{"formula": "SrSc2O4", "sg": "Ama2, #40", "case": "-0.5% biaxial strain in the (010) plane", "xc": "PBEsol", "lowest optical phonon at the zone centre (negative if imaginary) [cm⁻¹]": -55.36, "mean electronic relative permittivity": 3.529, "long-wavelength refractive index (mean over directions)": 1.879}
{"formula": "K3Bi3Te2SSe3", "sg": "Cm, #8", "xc": "PBEsol", "lowest optical phonon at the zone centre (negative if imaginary) [cm⁻¹]": 45.39}
{"formula": "SiI4", "sg": "I-42m, #121", "xc": "rVV10", "lowest optical phonon at the zone centre (negative if imaginary) [cm⁻¹]": 34.75}
{"formula": "La3Rh2In3", "sg": "P-62m, #189", "xc": "PET-OMAD-S (machine-learned potential)", "lowest optical phonon at the zone centre (negative if imaginary) [cm⁻¹]": 40.84}
{"formula": "Li3TaSe2Te2", "sg": "Cmm2, #35", "xc": "PBEsol", "lowest optical phonon at the zone centre (negative if imaginary) [cm⁻¹]": 34.45, "mean electronic relative permittivity": 4.012, "long-wavelength refractive index (mean over directions)": 2.003}
{"formula": "Zn2SnSiAs4", "sg": "I-42m, #121", "case": "at 1 GPa", "xc": "r2SCAN", "lowest optical phonon at the zone centre (negative if imaginary) [cm⁻¹]": 70.23}
{"formula": "InAsO4", "sg": "Cmmm, #65", "xc": "PBEsol", "lowest optical phonon at the zone centre (negative if imaginary) [cm⁻¹]": 57.26}
{"formula": "CoRh2Ni", "sg": "I-4m2, #119", "case": "on the lattice of CoRh2Pt", "xc": "PBEsol", "lowest optical phonon at the zone centre (negative if imaginary) [cm⁻¹]": 133.2}
{"formula": "Nb5Ru3", "sg": "P4/mmm, #123", "xc": "PBEsol", "lowest optical phonon at the zone centre (negative if imaginary) [cm⁻¹]": 65.54}
{"formula": "CaLaIn4", "sg": "Imm2, #44", "case": "-2% uniaxial strain along [100]", "xc": "PBEsol", "lowest optical phonon at the zone centre (negative if imaginary) [cm⁻¹]": 35.46}
{"formula": "Nb2Fe3Sn2", "sg": "R3m, #160", "case": "on the lattice of Nb2Ru3Sn2", "xc": "MACE-MPA-0 (machine-learned potential)", "lowest optical phonon at the zone centre (negative if imaginary) [cm⁻¹]": 83.43}
{"formula": "LuGaAl2Se6", "sg": "R3m", "xc": "MACE-MPA-0+D3(BJ) (machine-learned potential)", "lowest optical phonon at the zone centre (negative if imaginary) [cm⁻¹]": 19.03}